DFT results

crystal & space group & case & theory & remark & result \\
\hline
CdMgSi₂P₄ & I-4 & +2.4% biaxial strain parallel to (001) & HISS & - & calculated minimum direct energy gap 2.156 eV; total energy per atom referenced to zero strain 7.594 meV atom⁻¹; direction-averaged in-plane stress σip (positive for tension) 2.381 GPa \\
GaZrSi & P-6m2 & - & LDA & - & formation enthalpy -0.44 eV per atom \\
Be3Hg2Se3Te2 & Cm & - & HSE06 & - & calculated minimum direct energy gap 1.220 eV; directionally averaged hole effective mass (harmonic mean) 0.475 m_0 \\
Sr2Ca2IBr7 & Cm & - & LDA & doubtful: it includes the strain energy of another functional's geometry & E_mix (ref. SrCaI₄ and SrCaBr₄, both P2/m) 2.962 meV atom⁻¹ \\
Ag₂SrBaAs₂ & P-3m1 & - & PBEsol & - & formation enthalpy -0.81 eV per atom \\
Ag₂SrBaP₂ & P-3m1 & - & PBEsol+SOC & - & formation enthalpy -0.79 eV per atom \\
MoTi₂ & Cmcm & - & rev-vdW-DF2 & - & atomic volume 16.2 A^3/atom \\
MgGePAs & R3m & - & LDA & - & atomic volume 23.3 A^3/atom \\
Al₆Co₄NbTa & I4/mmm & +0.5% biaxial strain parallel to (100) & HSE06 & - & atomic volume 12.9 A^3/atom \\
Al₂ZnPtLa & I4mm & lattice fixed to that of SrPtZnAl₂ & r2SCAN & - & out-of-plane (c-axis) ρλ product 20.83 10⁻¹⁶ Ω m² \\
InAl₄CuO₈ & R3m & - & r2SCAN & doubtful & directionally averaged hole effective mass (harmonic mean) 5.497 m_0 \\
AgCNSe & Pnnm & - & r2SCAN & without LO-TO splitting & highest optical phonon frequency at Γ 2206 cm⁻¹ \\
ZnIr₃ & Pmmm & - & PBEsol & - & electron-phonon resistivity at 300 K 13.7 uOhm cm \\
Na4Ag2BrCl5 & Cmmm & - & PBEsol & - & static dielectric constant ε0 8.7 \\
EuMnSbF & Pmmn & - & PBEsol & - & d_max from F to its first coordination shell 2.489 angstrom \\
BaSbAs & Amm2 & at 1.5 GPa & r²SCAN+SOC & doubtful & density of electronic states g(E) within roughly 0.2 eV on either side of the Fermi level 0.260 states/eV per atom \\